## Al(C2H5)Br(ads) on Al3Ta(110) with Al termination
rev-vdW-DF2 results
C-C bond length within the adsorbate: 1.54 Å

## AlH(Me-amd) on Al/Sc-terminated Al3Sc(111), Me-amd: N,N'-dimethylacetamidinate
rev-vdW-DF2 results
C-C bond length within the adsorbate: 1.49 Å
Al-H bond length within the adsorbate: 1.67 Å

## AlH2(Me-amd) on Al/Ni-terminated NiAl(110), Me-amd: N,N'-dimethylacetamidinate
rev-vdW-DF2 results
C-C bond length within the adsorbate: 1.50 Å
Al-H bond length within the adsorbate: 1.88 Å

## CH3CH2CH3(ads) on Al3Ti(110) with Al termination
rev-vdW-DF2 results
C-C bond length within the adsorbate: 1.53 Å

## Ti(N(CH3)2)2(C2H5)Cl adsorbed on Al-terminated γ-TiAl(110)
rev-vdW-DF2 results
C-C bond length within the adsorbate: 1.54 Å
Ti-H bond length within the adsorbate: 2.08 Å
longest Ti-N bond length within the adsorbate: 2.33 Å
longest C-N bond length within the adsorbate: 1.48 Å
Ti-Cl bond length within the adsorbate: 2.46 Å

## Al(N(CH3)2)(Me-amd) adsorbed on Al/Ir-terminated IrAl(110), Me-amd: N,N'-dimethylacetamidinate
rev-vdW-DF2 results
C-C bond length within the adsorbate: 1.49 Å

## BHN(C(CH3)(NCH3))(CH3)/Cu(111)
rev-vdW-DF2 results
C-C bond length within the adsorbate: 1.51 Å

## CH3CH2CH2CH3(ads) on Co(0001)
rev-vdW-DF2 results
C-C bond length within the adsorbate: 1.52 Å